{"compound": "trigonal ordered MoSSe₀.₅Te₀.₅", "space_group": "P3m1", "system": "-1.2% equibiaxial strain in (0001)", "method": "PET-OMat-S+D3(BJ) (machine-learned potential)", "atomic volume [Å³/atom]": 19.1}